Computed values

Within LDA on PBEsol geometries, Co randomly substituted for Ru in Ru (P6₃/mmc, #194) (12.0 defects per 100 lattice sites, initialized ferromagnetically) is found to have a density of states at the Fermi level of 0.94 states/(eV atom).
A free-standing (111) slab, 1.18 nm thick, of Mo (Im3̄m, #229) (13 layers of atoms, upper face decorated with ordered nitrogen adatoms at an areal density of 5.8 nm⁻²) was studied in r2SCAN, where its density of states at the Fermi energy per conductor atom equals 0.748 states/(eV atom).
A free-standing (101̄0) slab, 0.78 nm thick, of Cu₂Al₃ (P3̄m1, #164) (7-layer slab, Al-terminated on both sides) was studied in r2SCAN, where its density of states at the Fermi level equals 0.381 states/(eV atom).
A free-standing 0.95 nm diameter [001] nanowire of PtSi (Pnma) (28 atoms per repeat, as Pt14Si14) was studied in PBEsol on rescaled r²SCAN geometries (remark: partly reconstructed from the ideal cut), where its smeared DOS at EF (Fermi level inside the gap) equals 0.286 states/(eV atom).
Within LDA on PBEsol geometries, chemical (antisite) disorder in ZrSi₂ (Cmcm, #63) (degree of long-range order η = 0.76, 1 for perfect order, 0 for a random alloy) (remark: the lattice partly rebuilt itself on relaxing) is found to have a density of states at the Fermi level of 0.32 states/(eV atom) and a ΔE per atom with respect to the ideal crystal of 0.230 eV/atom.
Ir randomly substituted for Ta in Ta (Im3̄m, #229) (3.0 for every 100 atomic sites of the perfect crystal) was studied in LDA on PBEsol geometries, where its density of states at the Fermi level equals 1.1 states/(eV atom).
A free-standing (110) slab, 1.27 nm thick, of TiAl (P4/mmm, #123) (slab of 9 atomic layers with two Al-terminated surfaces, Miller indices based on the 4-atom cell) was studied in PBEsol on rescaled r²SCAN geometries (remark: a lower magnetic state may have been missed), where its density of states at the Fermi level equals 0.819 states/(eV atom).
amorphous-phase Co₆₅Ti₃₅ (melt-quench amorphous model, starting magnetic order ferromagnetic) was studied in PBEsol (remark: a learned potential made the glass), where its density of states at the Fermi level equals 1.1 states/(eV atom).
Within PBEsol + non-self-consistent spin-orbit coupling, a free-standing (111) slab, 0.68 nm thick, of Pt (Fm3̄m, #225) (3 layers of atoms, upper face decorated with ordered oxygen adatoms at an areal density of 7.5 nm⁻²) is found to have a density of states at the Fermi energy per conductor atom of 1.17 states/(eV atom).
Chemical (antisite) disorder in Al₂Sc (Fd3̄m, #227) (degree of long-range order η = 0.01, 1 for perfect order, 0 for a random alloy) was studied in LDA on PBEsol geometries (remark: the lattice partly rebuilt itself on relaxing; a cell changed shape, which a film might not allow), where its density of states at the Fermi level equals 0.67 states/(eV atom) and its ΔE per atom with respect to the ideal crystal equals 0.252 eV/atom.
Within r²SCAN on PBEsol geometries, randomly placed interstitial O atoms in CoAl (Pm-3m) (6.1 per 100 lattice sites, begun with parallel moments) (remark: the interstitials may not be on their most stable site; not fully relaxed; this functional tends to overestimate metals' moments) is found to have a density of states at the Fermi level of 0.31 states/(eV atom).
Within PBEsol, Zn randomly substituted for Al in Al (Fm3̄m, #225) (5.8 for every 100 atomic sites of the perfect crystal) is found to have a density of states at the Fermi level of 0.40 states/(eV atom).